## α-cristobalite SiO2(101) slab bearing 4.9 single silanols (≡Si-OH) per square nanometer of surface, band of the rock of CH3 bonded to Si (mixed with the antisymmetric Si-C stretch of CH3 bonded to Si; the 2nd highest in wavenumber of 3 such; 2 modes per cell) at the reacting site before the step O-SiMe3* + MgCp2 → O-Mg(C5H5)* + Si(C5H5)Me3 (earlier: SiMe3(NMe2) binds at O-H and loses NMe2 as HNMe2), 1.6 nm² surface cell
r2SCAN+rVV10 results
share of the named motion in the band: 58 %

## dissociation of adsorbed HI into adsorbed H and I on Ru(0001) with 6.9 preadsorbed CH3 per nm², supercell area of 1.02 nm²
harmonic transition-state theory on optB88-vdW//rev-vdW-DF2 results
remark: the same calculation in rev-vdW-DF2 missed its lab check on clean surfaces' barriers; the saddle has no imaginary mode on a rigid slab; any barrier to entering the layer is left out; the saddle is mainly another motion than the bond's breaking
log10 of the reaction probability per collision from the gas (300 °C, if the layer doesn't block it): -2.3